Simulation summary

Calculations on NiGe on Ge(111) with r2SCAN with HSE06 band edges yield a Schottky barrier Φ$_n$ of 0.66 eV and a Schottky barrier Φ$_p$ of 0.00 eV. In the lab, NiGe on Ge shows a Schottky barrier for electrons of 0.5 eV (single crystal, (100) face, n-type, ideality factor 1.49, current-voltage) and a Schottky barrier for holes of 0.1 eV (film, 298 K, no sulfur segregation, approximate, I-V thermionic emission).
Calculations on TiSi on Si(111), with segregated B with r2SCAN with HSE06 band edges (remark: this method failed its lab check) yield a Schottky barrier Φ$_n$ of 0.58 eV and a Schottky barrier Φ$_p$ of 0.54 eV.
With r2SCAN+rVV10 with HSE06 band edges, we obtain for Au(001) on top of MgGa$_2$O$_4$(001) a Schottky barrier Φ$_n$ of 1.45 eV.
Calculations on the TaPd$_2$/Ge(001) metal-semiconductor junction with r2SCAN with HSE06 band edges (remark: this method failed its lab check) yield a Schottky barrier Φ$_n$ of 0.61 eV and a Schottky barrier Φ$_p$ of 0.04 eV.
Calculations on the TaSi$_2$/Si(001) metal-semiconductor junction, with segregated Mg with r2SCAN with HSE06 band edges (remark: this method failed its lab check) yield a Schottky barrier Φ$_n$ of 0.33 eV and a Schottky barrier Φ$_p$ of 0.79 eV.
Calculations on PdCoO2 on Ge(110) with r2SCAN with HSE06 band edges (remark: this method failed its lab check) yield a Schottky barrier Φ$_n$ of 0.25 eV and a Schottky barrier Φ$_p$ of 0.40 eV.
With r2SCAN with HSE06 band edges, we obtain for the VNi$_2$/Si(001) metal-semiconductor junction (remark: this method failed its lab check) a Schottky barrier Φ$_n$ of 0.53 eV and a Schottky barrier Φ$_p$ of 0.59 eV.
With r2SCAN+rVV10 with HSE06 band edges, we obtain for Co(0001) on top of 4H-type SiC(11$\bar{2}$0) a Schottky barrier Φ$_n$ of 1.56 eV. In experiments on Co on SiC, the Schottky barrier for electrons is 1.4 eV (300 K, n-type; average where reported values spread).
Calculations on Be2Fe on AlN(0001) with r2SCAN with HSE06 band edges (remark: this method failed its lab check) yield a Schottky barrier Φ$_n$ of 2.74 eV and a Schottky barrier Φ$_p$ of 2.87 eV.
With r2SCAN with HSE06 band edges, we obtain for the HfNi$_2$Si$_2$/GaN(10$\bar{1}$0) metal-semiconductor junction (remark: this method failed its lab check) a Schottky barrier Φ$_n$ of 0.74 eV and a Schottky barrier Φ$_p$ of 2.41 eV.
Calculations on a fcc Pt(110)/trigonal La$_2$O$_3$(01$\bar{1}$1) Schottky contact with r2SCAN+rVV10 with HSE06 band edges (remark: this method failed a lab check: a barrier's change between two metals on one substrate) yield a Schottky barrier Φ$_n$ of 2.82 eV and a Schottky barrier Φ$_p$ of 2.45 eV.
Calculations on a L12 ScRh$_3$(100)/tetragonal WO$_3$(001) Schottky contact with r2SCAN+rVV10 with HSE06 band edges (remark: this method failed a lab check: a barrier's change between two metals on one substrate) yield a Schottky barrier Φ$_n$ of -0.88 eV and a Schottky barrier Φ$_p$ of 2.54 eV.